Computed values

TiPt2S5Se in P3m1, In substituting for Pt (site 2 of 2), 7.14% In by rVV10 → electronic DOS in a window of about ±0.4 eV centered on the Fermi energy 0.258 states/eV per atom
ordered Hf0.25Ti0.75As0.5P0.5 in No. 156, point defect C_P (next to 6 Ti), site fraction 1/8 by HSE12 → electronic DOS in a window of about ±0.4 eV centered on the Fermi energy 0.259 states/eV per atom
Sn2MnZr6 in No. 189 by r2SCAN+rVV10 → electronic DOS in a window of about ±0.4 eV centered on the Fermi energy 0.964 states/eV per atom
Mn5Si3-type Y5Si3, point defect Ti_Y (15-fold site), site fraction 1/20 by DFT (r2SCAN) → electronic DOS in a window of about ±0.4 eV centered on the Fermi energy 0.600 states/eV per atom
Ni2Co2Ta3Zr5 in No. 8 by DFT-PBEsol → electronic DOS in a window of about ±0.4 eV centered on the Fermi energy 1.038 states/eV per atom, excess enthalpy over a mechanical mixture of Cmme Ta4CoNi and Cmme Zr4CoNi 35.82 meV per atom
Heusler AlCo2Ti, point defect In_Al, site fraction 1/8 by r2SCAN+rVV10 → electronic DOS in a window of about ±0.4 eV centered on the Fermi energy 0.362 states/eV per atom, spin polarisation of the electronic states near the Fermi level 76.37 %, total spin magnetic moment of the cell 8.005 μB, highest spin moment of any atom 0.908 μB
RhHfSi in No. 62 by hybrid DFT (HSE06) → electronic DOS in a window of about ±0.4 eV centered on the Fermi energy 0.487 states/eV per atom
RhIr6Ti in No. 225, point defect Fe_Rh, site fraction 1/4 by DFT (r2SCAN) → electronic DOS in a window of about ±0.4 eV centered on the Fermi energy 0.806 states/eV per atom, spin polarisation of the electronic states near the Fermi level -2.22 %, highest spin moment of any atom 3.115 μB